First-principles data

Crystal  Symmetry  Case  Functional  Result
Sr₂PdPtAs₂  Pc, #7  -  HSE06  density of states within about 0.4 eV of the Fermi level 0.338 states/eV per atom; energy of mixing from SrPtAs and SrPdAs in the I41md structure -3.797 meV/atom
CrSnO₂  P6₃/mmc, #194  (11-20)-plane biaxial strain: +1.5%  TASK  net magnetic moment 0.75 μB per atom
Zn₄InGaO₇  P6₃/mmc, #194  (0001)-plane biaxial strain: +2.4%  r2SCAN  strain normal to the (0001) plane -2.090 %
Pt₃Au₂  P-3m1, #164  -  HSE06  volume 16.1 Å³ per atom